Computed values

Q: What does rev-vdW-DF2 give for PdO2F2 in P-1 (remark: doubtful)?
A: The hole mass (harmonic mean over directions) is 3.556 m_e.

Q: What does DFT-r2SCAN give for Ba3VN3 in Cmcm?
A: The calculated band gap is 0.28 eV.

Task: estimate the BEEF-vdW result for SrCaNI in R-3m.
Answer: electron effective mass 0.27 m_e

Task: estimate the PET-OMat-S (machine-learned potential) result for Nb3CoNi2Si3 in P3m1 ((0001) biaxial strain, ε = -1%).
Answer: volume 15.2 Å³/atom

Q: What does DFT-PBEsol give for Sc2TiIn in P4/mmm?
A: The elastic constant C13 is 73.45 GPa, the elastic constant C33 is 93.24 GPa, the elastic constant C44 is 78.95 GPa, the Poisson's ratio (Hill average) is 0.285, the longitudinal speed of sound in a polycrystal is 5.128 km/s and the transverse speed of sound in a polycrystal is 2.813 km/s.

Q: What does DFT-HSE06 give for Ti3Ru3IrPt2Sn3 in Imm2 (+2.25% strain along [100], no Poisson relaxation)?
A: The calculated band gap is 0.00 eV.

Q: What does MACE-MPA-0 (machine-learned potential) give for Ti2MnIr2PdAl2 in P-4m2 (+0.8% biaxial strain in the (001) plane)?
A: The energy relative to the unstrained cell is 0.493 meV/atom and the mean in-plane stress, positive in tension is 0.675 GPa.

Task: estimate the DFT (LDA) result for SrCoZn3 in Pm-3m (external pressure of 15 GPa).
Answer: calculated band gap 0.00 eV

Q: What does TM give for Pd6PTe2 in I4mm?
A: The density of states within about 0.2 eV of the Fermi level is 0.597 states/eV per atom.

Task: estimate the SCAN result for TiTaO4 in I-4m2 (remark: doubtful: it includes the strain energy of another functional's geometry).
Answer: formation energy -3.14 eV/atom

Q: What does DFT-PBEsol give for MgHg2Zn3Te6 in P3m1 (biaxially strained by -3.6% in the (10-10) plane, cell otherwise fixed)?
A: The electron effective mass is 0.06 m_e.

Task: estimate the MACE-MPA-0 (machine-learned potential) result for Mn6FeGaN2 in Fm-3m.
Answer: lowest optical phonon at the zone centre (negative if imaginary) 60.45 cm⁻¹

Q: What does PET-OMat-S (machine-learned potential) give for W3CrO12 in Cm (at 15 GPa)?
A: The volume is 13.1 Å³/atom.

Q: What does DFT-PBEsol give for TaTiW4 in C2/m (+1.6% strain along [010], no Poisson relaxation)?
A: The density of states within about 0.2 eV of the Fermi level is 0.693 states/eV per atom, the energy relative to the unstrained cell is 5.028 meV/atom and the uniaxial stress, positive in tension is 6.437 GPa.

Task: estimate the rSCAN result for Mg3In2Ge3 in Immm (remark: doubtful: it includes the strain energy of another functional's geometry).
Answer: formation energy 0.00 eV/atom

Q: What does DFT-r2SCAN give for NaAg2GeSi in I4mm?
A: The volume is 19.8 Å³/atom.